1. In5Au2Rb (Immm, #71), (103) surface plane: the study of adsorption in BEEF-vdW (on RPBE's structures) spread of the adsorption energy of H over BEEF-vdW's ensemble 0.10 eV, spread of the adsorption energy of CO over BEEF-vdW's ensemble 0.15 eV, spread of the adsorption energy of H less that of CO over BEEF-vdW's ensemble 0.08 eV
2. AgNiLu2 (P4/mmm, #123), (001) surface plane: the study of adsorption in BEEF-vdW (on RPBE's structures) spread of the adsorption energy of H over BEEF-vdW's ensemble 0.07 eV, spread of the adsorption energy of S over BEEF-vdW's ensemble 0.13 eV, spread of the adsorption energy of H less that of S over BEEF-vdW's ensemble 0.12 eV
3. AgPdMg2 (P4/mmm, #123), (001) surface plane, slab: large: the study of adsorption in BEEF-vdW (on RPBE's structures) spread of the adsorption energy of H over BEEF-vdW's ensemble 0.15 eV, spread of the adsorption energy of CO over BEEF-vdW's ensemble 0.12 eV, spread of the adsorption energy of H less that of CO over BEEF-vdW's ensemble 0.11 eV
4. Zr3B4 (Immm, #71), (001) surface plane: the study of adsorption in BEEF-vdW (on RPBE's structures) spread of the adsorption energy of H over BEEF-vdW's ensemble 0.10 eV, spread of the adsorption energy of OH over BEEF-vdW's ensemble 0.24 eV, spread of the adsorption energy of H less that of OH over BEEF-vdW's ensemble 0.15 eV